First-principles data

CuAu-ordered copper aluminum selenide (space group P-4m2) (elements: metals) was studied in DFT (r2SCAN), where its lowest antisite pair formation energy equals 1.03 eV.
CsCl-type YAl (elements: metals) was studied in DFT (PBEsol), where its lowest antisite pair formation energy equals 1.96 eV.
Bi2Sn2Te5 (space group P-3m1) was studied in r²SCAN+rVV10, where its lowest antisite pair formation energy equals 0.17 eV.
Within r²SCAN+rVV10, Na3GeSe3 (space group P2_1/c) is found to have a lowest antisite pair formation energy of 2.40 eV.
Within hybrid DFT (HSE06), SrMg2Bi2 (space group P-3m1) is found to have a lowest antisite pair formation energy of 2.10 eV.
Within DFT (r2SCAN), half-Heusler ZrRuSb is found to have a lowest antisite pair formation energy of 1.00 eV.
MgZn2N2 (space group P-3m1) (elements: metals) was studied in DFT (r2SCAN), where its lowest antisite pair formation energy equals 0.91 eV.
Within DFT (r2SCAN), MgHgTe2 (space group R3m) is found to have a lowest antisite pair formation energy of 0.02 eV.